First-principles data

Task: estimate the vdW-DF3-opt2 result for Ta₂CBi₂S₂ (R3̄m, #166).
Answer: density ρ 10.06 g/cc and N(EF) 0.41 per eV per atom

Q: What does DD-r2SCANH give for Ca₅Ti₄O₁₃ (Cmc2₁, #36)?
A: The calculated band gap is 4.54 eV.

Task: estimate the r2SCAN, from the Fermi surface result for Ta₃C₂S₂ (R3̄m, #166).
Answer: ⟨ωp⟩ 3.01 eV

Q: What does r2SCAN+U+rVV10 give for CuNOF₄ (I4cm, #108)?
A: The density ρ is 3.12 g/cc and the energy relative to competing phases is 46 meV per atom.

Task: estimate the Boltzmann equation in r2SCAN result for Zn₂Pt₃O₈ (C2/m, #12) (temperature: 300).
Answer: minimum principal component of κph(300 K) from the BTE at the r²SCAN level 8.72 W m-1 K-1, average relative linewidth ⟨Γ/ω⟩ at 300 K from the r2SCAN phonon Boltzmann equation 0.76 % and off-diagonal fraction κOD/κL at 300 K (BTE, r2SCAN) 0.53 %

Task: estimate the PBEsol, with the gap widened to HSE06's result for InGa3N4 (I-42m) (carriers: electrons).
Answer: electronic dielectric constant with a scissor shift to the HSE06 band gap 5.8 and total (electronic + ionic) dielectric constant with the gap shifted to that of HSE06 10.8

Task: estimate the r2SCAN result for the (021) facet of Na₂BiSbSe₄ (P2₁/c, #14) (remark: perhaps lowered by a distortion).
Answer: surface energy 0.29 J m⁻²

Q: What does PBEsol give for TbThSe2 (R-3m)?
A: The cell volume per atom is 24.2 Å³/atom.

Q: What does vdW-DF3-opt2 give for PdTc2O8 (P-4)?
A: The calculated band gap is 1.28 eV.

Task: estimate the r2SCAN+rVV10 result for Tl₂InTaS₂ (R3m, #160).
Answer: intermediate-to-maximum principal plasma frequency ratio 1, solar-weighted absorptance of a planar surface 32 %, luminous transmittance in daylight (10 nm film) 46 %, Q_LSP (−ε′/ε″) at 633 nm 1.15, reflectivity at 633 nm 64 % and difference in reflectivity between polarization directions at a wavelength of 633 nm 50 points

Task: estimate the r2SCAN result for ScCuGe (F-43m).
Answer: net spin moment 0.00 μB/atom

As measured, SiC (phase not stated) has a mean surface energy of 2.8 J/m² (ceramic).
Task: estimate the r2SCAN result for the (010) facet of SiC (Pbca, #61).
Answer: surface energy 2.68 J m⁻²

Q: What does r2SCAN+rVV10 give for TlIn3Te3 (Pnnm)?
A: The enthalpy of formation is -0.42 eV per atom.

Q: What does r2SCAN+rVV10 give for KMg₂BiSe (P2/m, #10)?
A: The calculated band gap is 1.02 eV.

Q: What does r2SCAN give for GaVO₄ (Cmcm, #63)?
A: The calculated band gap is 3.56 eV.

Task: estimate the r2SCAN result for Ca₂LaTaO₆ (P2₁, #4) (temperature: 300).
Answer: max. principal κL (300 K, BTE, r2SCAN) 2.05 W m-1 K-1, Tr(κL)/3 of the isotopically pure material at 300 K (BTE, r2SCAN functional) 2.01 W m-1 K-1, four-phonon scattering fraction for heat-carrying modes at 300 K from the Boltzmann transport equation with r2SCAN 19.0 %, phonon mean free path at which the normalized cumulative κL reaches 0.5 (BTE with r2SCAN, T = 300 K) 27.3 nm, κ_lat along the a axis at 300 K from the phonon Boltzmann equation in r2SCAN 2.04 W m-1 K-1 and phonon thermal conductivity along b at 300 K from r²SCAN Boltzmann transport calculations 1.99 W m-1 K-1